With RPBE on r²SCAN geometries, we obtain for Ag migration by the vacancy mechanism in V2AlC (space group P63/mmc) (on Al's site, paired with a vacancy of Al) (remark: not checked against measurements; activation energies built on it missed their lab check) a migration barrier (within the (001) plane) of 0.72 eV and a top of the highest hop in which the guest moves (above the lowest guest-vacancy pair) of 0.66 eV.

With RPBE on r²SCAN geometries, we obtain for vacancy-assisted Sn migration in MoN (space group Pnma, no. 62) (Mo-site substitution plus Mo vacancy, b < c < a cell convention) (remark: not checked against measurements; the perfect host can distort, which makes this less sure; a structure wasn't relaxed in its final electronic state; activation energies built on it missed their lab check) a migration barrier (along [010]) of 2.82 eV, a upper bound on the migration barrier (within the (100) plane) of 3.34 eV, a upper bound on the migration barrier (in all three dimensions) of 3.56 eV and a top of the highest hop in which the guest moves (above the lowest guest-vacancy pair) of 0.46 eV.

With r²SCAN, we obtain for Sb_i migration in ZrC (space group Fm-3m, no. 225) (remark: not checked against measurements) a migration barrier (in all three dimensions) of 4.59 eV, a solution energy at the highest saddle (against bulk Sb) of 12.72 eV, an energy of the true interstitial above the lowest form, where it takes a host atom's site of 3.00 eV and a migration barrier as a true interstitial, never resting on a host atom's site of 1.58 eV.

Calculations on Mo_i migration in RhSi (space group Pnma, no. 62) (lattice constants ordered as b < a < c) with r²SCAN (remark: not checked against measurements) yield a migration barrier (along [010]) of 0.88 eV, a migration barrier (in all three dimensions) of 1.38 eV, a solution energy at the highest saddle (against bulk Mo) of 5.13 eV, an energy of the true interstitial above the lowest form, where it takes a host atom's site of 0.49 eV and a migration barrier as a true interstitial, never resting on a host atom's site of 1.13 eV.